We ran PBEsol on the (11-20) face of Pd3Au2In2Sn [R3m, #160] (6.6-Å-thick slab) and found that its electron work function is 4.63 eV.

We ran BEEF-vdW on Sb incorporated on the Se sublattice (SbSe) in TiPt2S5Se [P3m1, #156] (1/4 substitution) (remark: doubtful: it relaxed to a cell whose proportions differ from the given one's by over 8%) and found that its substitutional energy is 1.63 eV.

When ScTaO4 [P2_1, #4] is calculated with PBEsol, the static relative permittivity is 22.1.

We ran r2SCAN on neutral Mg on the In site (MgIn) in Mg3Pd4In2 [P-3m1, #164] (36-atom host supercell) and found that its mean outward relaxation of the nearest neighbours around the defect is -0.018 Å and its maximum change in position of a host atom is 0.089 Å.